First-principles data

| Crystal | Space group | Theory | Remark | E_form [eV atom⁻¹] |
|---|---|---|---|---|
| TiMo3CN3 | P3m1 | PET-MAD-S 1.6 (machine-learned potential) | - | -0.74 |
| CaZn2Sb2 | P-3m1 | GGA-PBEsol | - | -0.43 |
| LiSbCr4O8 | Imm2 | r²SCAN | doubtful: it includes the strain energy of another functional's geometry | -2.16 |
| HfSn3S8 | C2/m | TPSS | doubtful: it includes the strain energy of another functional's geometry | -0.71 |
| Li4CoCuIn2 | R3m | MACE-MPA-0 (machine-learned potential) | - | -0.12 |
| PbAl2HfO6 | P4/mmm | r²SCAN+rVV10 | - | -2.81 |
| Ta3NbN4O4 | Cm | DFT-LDA | doubtful: it includes the strain energy of another functional's geometry | -2.19 |
| TiSeTe | P-6m2 | rev-vdW-DF2 | - | -0.79 |
| ZrGeSi2O8 | I-4 | MACE-MPA-0 (machine-learned potential) | - | -2.58 |
| HfVGe2 | R-3m | GGA-PBEsol | doubtful: it includes the strain energy of another functional's geometry | -0.27 |
| WMoS3Se | P3m1 | r²SCAN+rVV10 | doubtful: it includes the strain energy of another functional's geometry | -0.91 |
| PdNi3Ge2Si2 | Pm | GGA-PBEsol | - | -0.48 |